Formula  System  Theory  Remark  Result
H-terminated Si(110) (one H per surface Si atom)  etch step (*Si)(*SiH)Si(OH)2 + H2O(g) → (*Si)Si(OH)3 + *SiH2 (H2O breaking the Si-Si chain bond; once the site has reacted with 1 H2O), 1.25 nm² surface cell  r2SCAN+rVV10  not checked against measurements  adsorption energy E_ads before reaction (negative = exothermic) -0.49 eV; reaction energy ΔEr (product relative to isolated reactants) -0.34 eV
bare p(2×2) reconstruction of Ge(100), dimers buckled  reaction Ti(OiPr)4 → Ti(OiPr)3* + OiPr* (dissociative adsorption), 1.28 nm² surface cell  HSE06-D3(BJ)//r2SCAN+rVV10  not checked against measurements  E_ads before reaction (negative = bound) -2.02 eV; ΔE_rxn from the separated reactants to the product -2.02 eV; energy of reaction from isolated reactants to product, at the best site identified -2.26 eV
α-cristobalite SiO2(101) at a hydroxyl coverage of 4.9 nm⁻² (one OH per silanol Si)  reaction O-AlMe2* + glycol → O-AlMe(OCH2CH2OH)* + CH4 (co-reactant's ligand exchange; following O-H* + AlMe3 → O-AlMe2* + CH4; the grafted Al is bonded to one O and one OH of the surface), 1.63 nm² supercell  HSE06-D3(BJ)//r2SCAN+rVV10 with a ωB97M-V cluster correction  not checked against measurements; includes a rearrangement of the surface  adsorption energy E_ads of the reactant (negative = exothermic) -1.20 eV
bare (-111) surface of monoclinic HfO2  reaction AlMe2(OiPr) → AlMe(OiPr)* + Me* (dissociative adsorption), 1.31 nm² supercell  RPBE//r2SCAN+rVV10  not checked against measurements  adsorption energy E_ads of the reactant (negative = exothermic) -1.46 eV; ΔE_rxn (separated reactants → product) -0.87 eV
GaN(0001) at θ(Cl) = 0.75 ML with respect to top-layer Ga  etch step *GaCl + HF(g) → *GaCl-F + H (on 1 N) (HF splitting its H-F bond), initial bond lengths at one Ga site: Ga–N 1.94, 1.95, 1.97 Å, Ga–Cl 2.17 Å, cell area 1.05 nm²  r2SCAN+rVV10  not checked against measurements; the polar slab has an unscreened field  E_ads before reaction (negative = bound) -0.53 eV; ΔE from the separated reactants to the product 0.37 eV
otherwise H-covered diamond(111)  reaction H(g) + SiH2Cl* → SiH2* + HCl(g) (abstraction by a radical) at a surface C atom, a neighbouring C bears H, 0.88 nm² cell  r2SCAN+rVV10  not checked against measurements  E_ads before reaction (negative = bound) -0.11 eV; E_rxn (separated products vs. separated reactants) -0.04 eV; product-complex energy relative to the separated reactants (products adsorbed, not yet desorbed) -0.19 eV; E_des of the gaseous product 0.15 eV
β-Si3N4(0001) with 6.0 NH2 and 6.0 NH per nm²  reaction N-SiI3* + NH3 → N-SiI2(NH2)* + HI (co-reactant's ligand exchange; following N-H* + SiI4 → N-SiI3* + HI; the grafted Si is bonded to one NH of the surface), 1.50 nm² cell  r2SCAN+rVV10  not checked against measurements  adsorption energy E_ads of the reactant (negative = exothermic) -0.52 eV; energy of reaction ΔEr (reactants and products both separated) 0.12 eV; ΔE_rxn (separated reactants → separated products, best site found) 0.02 eV; reaction energy ΔE from non-interacting reactants to adsorbed products, desorption not included -0.22 eV; desorption energy E_des of the gaseous product 0.34 eV